First-principles data

CaAg2S2 in P-3m1
functional: GGA-PBEsol
remark: doubtful
mean electronic relative permittivity: 7.959
long-wavelength refractive index (mean over directions): 2.821

HfTi4Mn in C2/m, biaxial ε_∥ = -1.2%, (001) plane
functional: LDA
density of states within about 0.2 eV of the Fermi level: 0.885 states/eV per atom

K2SeI4 in I4/mmm
functional: r²SCAN
mean electron effective mass: 0.49 electron masses

RbKAuAs in P21/m, -2.25% biaxial strain in the (010) plane, other dimensions held
functional: HSE
computed band gap: 1.58 eV

CuGa2AsS2 in I-4m2
functional: PET-OMAD-S (machine-learned potential)
remark: without LO-TO splitting
highest zone-center phonon frequency: 337 cm⁻¹

BeCdSn2SbAs3 in Cm
functional: HSE
remark: doubtful: the gap is so narrow that the bands may be crossed or inverted
computed band gap: 0.12 eV

CdHgSTe in Pmm2
functional: GGA-PBEsol
formation energy: -0.34 eV per atom

RhSn2 in Fm-3m, lattice fixed to that of PtSn2
functional: r²SCAN
density of states within about 0.2 eV of the Fermi level: 0.403 states/eV per atom
mean Fermi velocity: 8.315 10⁵ m/s

Ba2Zn4Al2SiGe in Amm2
functional: HSE
bulk modulus: 54 GPa

MgCdPb2P4 in I-4
functional: r²SCAN
density: 5.236 g/cm³
mean distance to the nearest neighbour: 2.568 Å
lattice constant a: 5.992 Å
lattice constant c: 11.93 Å
mean distance from the Pb site to its 4 nearest neighbours: 2.619 Å

NaBiS2 in Pm
functional: AK13
remark: doubtful
hole mass (harmonic mean over directions): 0.149 m_e

Sc2SbS in P-6m2
functional: PET-MAD-S 1.6 (machine-learned potential)
shear modulus (Hill average): 48.46 GPa
Young's modulus (Hill average): 120.7 GPa
elastic constant C11: 123.0 GPa
elastic constant C12: 35.94 GPa
elastic constant C13: 63.56 GPa
elastic constant C33: 153.0 GPa